At the MACE-MPA-0 (machine-learned potential) level, Zr4CoAu (space group I422) shows a lowest zone-centre optic mode frequency (negative when imaginary) of 56.08 cm^-1. According to PET-OMat-S+D3(BJ) (machine-learned potential), monoclinic W2MoS3Se3 (space group Cm, no. 8) has a lowest zone-centre optic mode frequency (negative when imaginary) of 97.20 cm^-1. According to PET-OMat-S (machine-learned potential), trigonal PdNiBi2 (space group P-3m1, no. 164) has a lowest zone-centre optic mode frequency (negative when imaginary) of 86.43 cm^-1. According to PET-OMat-S (machine-learned potential), hexagonal Y2Sc2Si3 (space group P-6m2, no. 187) has a lowest zone-centre optic mode frequency (negative when imaginary) of 56.34 cm^-1. According to PBEsol, monoclinic ordered PdGe0.5Si0.5 (space group P21, no. 4) has a lowest zone-centre optic mode frequency (negative when imaginary) of 61.48 cm^-1. At the PET-MAD-S 1.6+D3(BJ) (machine-learned potential) level, In4Te2SeS (space group Cm) shows a lowest zone-centre optic mode frequency (negative when imaginary) of 36.48 cm^-1. At the PET-OMat-S (machine-learned potential) level, hexagonal PdNi (space group P-6m2, no. 187) shows a lowest zone-centre optic mode frequency (negative when imaginary) of 112.8 cm^-1. According to PET-OMAD-S (machine-learned potential), trigonal SnSi2Ge3 (space group P3m1, no. 156) has a lowest zone-centre optic mode frequency (negative when imaginary) of 43.64 cm^-1. According to PBE, orthorhombic VWN2 (space group Imm2, no. 44) has a lowest zone-centre optic mode frequency (negative when imaginary) of 233.5 cm^-1. At the MACE-MPA-0 (machine-learned potential) level, trigonal RuCoNi (space group P3m1, no. 156) shows a lowest zone-centre optic mode frequency (negative when imaginary) of 105.2 cm^-1. At the PET-OMAD-S+D3(BJ) (machine-learned potential) level, monoclinic ZrSnS2Se2 (space group Pm, no. 6) shows a lowest zone-centre optic mode frequency (negative when imaginary) of 53.62 cm^-1. According to PET-OMat-S (machine-learned potential), MgLuYAl (space group F-43m) has a lowest zone-centre optic mode frequency (negative when imaginary) of 126.0 cm^-1. According to PBEsol, orthorhombic OsRuB4 (space group Pmm2, no. 25) has a lowest zone-centre optic mode frequency (negative when imaginary) of 110.5 cm^-1. According to PBE, Cd4HgS5 (space group R3m) has a lowest zone-centre optic mode frequency (negative when imaginary) of 22.83 cm^-1. At the SevenNet-0 (machine-learned potential) level, hexagonal CoCu (space group P-6m2, no. 187) shows a lowest zone-centre optic mode frequency (negative when imaginary) of 105.9 cm^-1. According to SevenNet-l3i5 (machine-learned potential), tetragonal YSc2N3 (space group I4/mmm, no. 139) has a lowest zone-centre optic mode frequency (negative when imaginary) of 166.4 cm^-1.